Calculated properties

Crystal; System; Theory; Remark; εr^S (static, mean); Smallest eigenvalue of the static εr tensor at zero strain change; ε2^S (static, ε1^S ≤ ε2^S ≤ ε3^S, principal values); Highest principal static k value at fixed strain
Hf0.5Zr0.5O2 in the tetragonal P42/nmc structure with Al replacing 6.25% of the cations and Cl replacing 3.12% of the anions; zero pressure, one Hf15Zr15Al2O62Cl2 SQS; DFT-PBEsol; "the same calculation in r2SCAN+rVV10 missed its lab check; the tetragonal cell is distorted, and is tetragonal only on average; the cell is held, and may deform if free"; 56.6; 19.4; 54.4; 96.0